Simulation summary

Q: What does rev-vdW-DF2 give for the reaction TiCpCl3* → TiCpCl2* + Cl* on Al-terminated γ-TiAl(110) precovered with 5.8 C2H5 per nm² (slab area 1.37 × 10⁻¹⁴ cm² per cell) (remark: this method missed its lab check on clean surfaces' barriers; the surface itself rearranges; the layer rearranges into a higher form than its reference, and a lower one may exist; may include a further rebuilding of the surface; a lower path, on which other bonds change too, may exist)?
A: The activation barrier from the adsorbed reactant is 1.74 eV and the energy of the transition state relative to the gas-phase reactant is 1.16 eV.

Q: What does RPBE//rev-vdW-DF2 give for the reaction IrCp(CO)2* → IrCp(CO)* + CO* on Ir(111) precovered with 3.7 NH per nm² (1.61 nm² cell) (remark: an adsorbate's ring lies on the surface, and has nearly left its metal; the layer has a lower arrangement that the search missed; the search may have missed a lower arrangement of the layer)?
A: The activation barrier from the adsorbed reactant is 0.47 eV.

Task: estimate the RPBE//rev-vdW-DF2 result for the reaction SiH3CH3* → CH3* + SiH3* on Si-terminated tetragonal MoSi2(112) precovered with 16.9 F per nm² (1.24 nm² cell) (remark: the surface itself rearranges; the layer has a lower arrangement that the search missed; the layer rearranges into a higher form than its reference, and a lower one may exist; may include a further rebuilding of the surface; the reactant is unbound in this method, so this means little).
Answer: activation barrier from the adsorbed reactant 4.45 eV

Q: What does rev-vdW-DF2 give for CHCHCCHC(ads) → CHCHCCC(ads) + H(ads) on Al/Cu-terminated η2-CuAl(001) in the b < c < a axis setting (remark: this method missed its lab check)?
A: The activation barrier from the adsorbed reactant is 1.54 eV.